Computed values

Crystal	Symmetry	System	Theory	Surface energy [J/m²]
tetragonal Fe<sub>2</sub>MoPt<sub>3</sub>	P4/mmm, #123	(101) face, 10.5 Å film	r2SCAN meta-GGA	2.35